LAK with a full core hole on r2SCAN geometries predicts that the mean spectrum of 8 random O atoms in amorphous In-Ga-Zn-O (In:Ga:Zn = 1:3:2) (pristine, quenched model 1, 1 eV broadening, energies calibrated against the measured ZnO peak) (remark: such values missed their lab check; a learned potential made the glass) has an O K-edge absorption onset at a cross section of 0.25 Mb of 532.12 eV, a center of mass of the O K-edge XAS spectrum between 528 and 548 eV of 538.74 eV, an O K-edge XANES peak energy (peak 1 of 2) of 534.9 eV and a position of the 2nd of 2 oxygen K-edge absorption peaks of 539.9 eV. scalar-relativistic MP2 predicts that an isolated pair of neutral Ga and Rh atoms (lowest electronic state found, relative to the separate atoms) (remark: not checked against measurements; far from CCSD(T), as second order isn't enough) has an energy relative to the separated atoms at R = 1.5 Å of 9.707 eV, an energy relative to the separated atoms at R = 1.6 Å of 3.943 eV, an energy relative to the separated atoms at R = 1.8 Å of -1.898 eV and an energy relative to the separated atoms at R = 2 Å of -3.955 eV. r2SCAN on r2SCAN+rVV10 geometries predicts that a surface Mo atom (bonded to O and 10 Mo, and to C and Ru of the adsorbate; 1.2 Å below the adsorbate-free surface's top heavy atom; one of 2 alike) beside reacted tricarbonyl(2,3-dimethylbutadiene)ruthenium (split into C8H10O2Ru (on Mo and O) and CO (on Mo)) on Mo(110), with half a layer of O in threefold hollows (2×1) (coverage 0.89 per nm²) (remark: other products may be lower) has a ground-state QTAIM charge of Mo of 0.44 e, a Bader charge of Mo with the core hole (hole charge included) of -0.04 e and an initial-state Mo 3d5/2 CLS range over like atoms (max − min) of 0.17 eV. HISS predicts that the point defect Ta_i in monoclinic hafnium(IV) oxide in P21/c (total magnetic moment 1 μB for q = +4 and 0 μB for q = +3) (remark: the spin is unsure; an unsure charge correction; such barriers missed their lab check, and real ones can be far lower) has an electron capture barrier Eb (classical, CCD, initial charge state q = +4) of 1.45 eV and a Marcus barrier for electron capture in charge state +4 of 1.25 eV. r²SCAN gives Ni2TaGa in Fm-3m (DFT-r2SCAN optimised crystal structure) (remark: the lattice has imaginary phonons at 295 K in one or more functionals) a ρ₀ × λ, isotropic constant electron mean free path of 12.3 ×10⁻¹⁶ Ω m². HSE predicts that an O-O dimer formed by self-trapped holes (peroxide, defect charge +2) in an amorphous oxide with cation ratio In:Ga:Zn = 2:3:1 (localized within a few Å of an O site at the valence band maximum, originally coordinated by two Zn (1.90, 1.92 Å) and one In (2.07 Å)) (remark: a learned potential made the glass; not checked against measurements, and a related check on crystals missed; a single hole may be bound too weakly; one site in one model) has an effective electron–electron correlation energy U of -0.63 eV. TASK on r2SCAN+rVV10 geometries gives WZ Al0.75Sc0.25N(0001) between (0001)-oriented zirconium plates with no voltage across them (8 cation layers thick, ordered alloy with zigzag minority-cation chains, hcp Zr strained to match the film, single domain) (remark: the same calculation in r2SCAN+rVV10 missed its lab check; an interface reacted; includes any change in the interface's bonding) an electron barrier change ΔΦn upon polarization switching (away from the electrode minus toward it) of -1.06 eV. PBE0-D3(BJ)//ωB97X-D3(BJ) gives the F⁻ + GaI⁺ ion-pair channel of gas-phase GaFI under electron impact (remark: not checked against measurements) a thermodynamic energy threshold E_thr at 0 K of 9.04 eV.